When In3GaN4 in P-43m is calculated with PET-OMAD-S (machine-learned potential), the longitudinal wave velocity of the polycrystalline aggregate is 5.710 km s⁻¹, the isotropic aggregate VS is 2.980 km s⁻¹ and the θD^el is 408.0 K.

We ran PET-OMat-S (machine-learned potential) on cubic YAuAgIn in F-43m and found that its longitudinal wave velocity of the polycrystalline aggregate is 3.282 km s⁻¹, its isotropic aggregate VS is 1.409 km s⁻¹ and its θD^el is 171.1 K.

When orthorhombic Hf3VN4 in Pmmm is calculated with DFT-PBEsol, the longitudinal wave velocity of the polycrystalline aggregate is 6.255 km s⁻¹, the isotropic aggregate VS is 3.615 km s⁻¹ and the θD^el is 540.0 K.

When cubic InNiSb in F-43m is calculated with PET-OMAD-S (machine-learned potential), the longitudinal wave velocity of the polycrystalline aggregate is 3.935 km s⁻¹, the isotropic aggregate VS is 1.862 km s⁻¹ and the θD^el is 230.4 K.